Formula & System & Functional & Remark & Calculated HOMO–LUMO gap at the Γ point in a periodic sheet of 68 atoms [eV] \\
\hline
one Si atom on free-standing monolayer h-BN with a vacancy cluster of one B and its three nearest neighbours & at the top of the permeation barrier & HSE06-D3(BJ) on r²SCAN+rVV10 geometries & bonds of the sheet break open & 2.30 \\